Simulation summary

HfF4 (space group I4/mmm), non-spin-polarized; r2SCAN meta-GGA; formation energy: -4.0 eV atom⁻¹; vs observed: HfF4 (monoclinic, C2/c): formation enthalpy -1931 kJ/mol